Calculated properties

## orthorhombic PdSi in Pnma, hop of a host Pd atom into an adjacent Pd vacancy, jump vector (-0.01, -0.5, -0.38) in fractional coordinates, jump length 2.91 Å
LAK + a wind-force scattering model results
remark: the same calculation in r2SCAN missed its lab check; its sign is often wrong in transition metals
electromigration wind-force coefficient K, Z*_wind × ρ, with j parallel to the jump vector (negative = force in the direction of electron flow): -245 μΩ cm

## Ir in Fm-3m, jump of one solute W atom into a neighboring Ir vacancy, 2.72 Å jump with fractional vector 0, 0.5, 0.5
PBEsol + a wind-force scattering model results
remark: the same calculation in r2SCAN missed its lab check; its sign is often wrong in transition metals
electromigration wind-force coefficient K, Z*_wind × ρ, with j parallel to the jump vector (negative = force in the direction of electron flow): 163 μΩ cm

## hexagonal Ru in P6_3/mmc, migration of a substitutional Sb impurity atom into a neighboring V_Ru, jump vector (0.33, 0.67, 0.5) in fractional coordinates, jump length 2.64 Å
LAK + a wind-force scattering model results
remark: the same calculation in r2SCAN missed its lab check; its sign is often wrong in transition metals
electromigration wind-force coefficient K, Z*_wind × ρ, with j parallel to the jump vector (negative = force in the direction of electron flow): 109 μΩ cm

## Al3Ir in P63/mmc, jump of one host Al atom into a neighboring Al vacancy, 2.76 Å jump with fractional vector 0.33, 0.67, -0.16, from the 4f Al site to an equivalent one
LAK + a wind-force scattering model results
remark: the same calculation in r2SCAN missed its lab check; the lattice has imaginary phonons in one or more functionals; the scattering model may not suit this case; its sign is often wrong in transition metals
electromigration wind-force coefficient K, Z*_wind × ρ, with j parallel to the jump vector (negative = force in the direction of electron flow): 184 μΩ cm

## Al3Ni in Pnma, jump of one host Al atom into a neighboring Al vacancy, 2.83 Å jump with fractional vector 0, -0.39, 0, from the 8d Al site to an equivalent one
LAK + a wind-force scattering model results
remark: the same calculation in r2SCAN missed its lab check; its sign is often wrong in transition metals
electromigration wind-force coefficient K, Z*_wind × ρ, with j parallel to the jump vector (negative = force in the direction of electron flow): -40 μΩ cm

## monoclinic CuAl in C2/m, hop of a host Al atom into an adjacent Al vacancy, migration path of length 2.85 Å and fractional vector [0.19, -0.5, 0.08] within one Al sublattice, Wyckoff position 4i, closest neighbor Cu at 2.43 Å, unit cell angle β of 125°
r²SCAN + a wind-force scattering model results
remark: this method missed its lab check
electromigration wind-force coefficient K, Z*_wind × ρ, with j parallel to the jump vector (negative = force in the direction of electron flow): -87 μΩ cm

## orthorhombic ZrAl in Cmcm, hop of a host Zr atom into an adjacent Zr vacancy, jump vector (0, 0.32, 0.5) in fractional coordinates, jump length 4.08 Å
RPBE + a wind-force scattering model results
remark: the same calculation in r2SCAN missed its lab check; its sign is often wrong in transition metals
electromigration wind-force coefficient K, Z*_wind × ρ, with j parallel to the jump vector (negative = force in the direction of electron flow): -199 μΩ cm

## hexagonal Al5W in P6_322, hop of a host Al atom into an adjacent Al vacancy, Al(6g) → equivalent site, jump length 2.79 Å, fractional displacement (0.33, 0.66, 0)
r²SCAN + a wind-force scattering model results
remark: this method missed its lab check; the scattering model may not suit this case; its sign is often wrong in transition metals
electromigration wind-force coefficient K, Z*_wind × ρ, with j parallel to the jump vector (negative = force in the direction of electron flow): -32 μΩ cm

## Rh2Si in Pnma, jump of one host Si atom into a neighboring Si vacancy, 3.46 Å jump with fractional vector -0.5, 0, -0.29
r²SCAN + a wind-force scattering model results
remark: this method missed its lab check; its sign is often wrong in transition metals
electromigration wind-force coefficient K, Z*_wind × ρ, with j parallel to the jump vector (negative = force in the direction of electron flow): 148 μΩ cm
product of wind effective charge and resistivity, K = ρZ*_wind, current along the a axis (negative if the atom is pushed with the electrons): 148 μΩ cm
wind effective valence multiplied by resistivity, K, for current flow parallel to c (negative sign for a wind force along the electron flow): 147 μΩ cm

## cubic Mo3Si in Pm-3n, hop of a host Mo atom into an adjacent Mo vacancy, jump vector (0, 0, 0.5) in fractional coordinates, jump length 2.44 Å
PBEsol + a wind-force scattering model results
remark: the same calculation in r2SCAN missed its lab check; the calculated sign isn't robust; its sign is often wrong in transition metals
electromigration wind-force coefficient K, Z*_wind × ρ, with j parallel to the jump vector (negative = force in the direction of electron flow): 34 μΩ cm

## TaSi2 in P6222, jump of one host Si atom into a neighboring Si vacancy, 2.62 Å jump with fractional vector 0.32, 0.63, 0
RPBE + a wind-force scattering model results
remark: the same calculation in r2SCAN missed its lab check; the calculated sign isn't robust; its sign is often wrong in transition metals
electromigration wind-force coefficient K, Z*_wind × ρ, with j parallel to the jump vector (negative = force in the direction of electron flow): 3 μΩ cm

## ScAl in Pm-3m, jump of one host Al atom into a neighboring Al vacancy, 3.37 Å jump with fractional vector 1, 0, 0
r²SCAN + a wind-force scattering model results
remark: this method missed its lab check; the scattering model may not suit this case; may depend on the cell's size; the crystal distorts easily, so it may depend on the cell; its sign is often wrong in transition metals
electromigration wind-force coefficient K, Z*_wind × ρ, with j parallel to the jump vector (negative = force in the direction of electron flow): 149 μΩ cm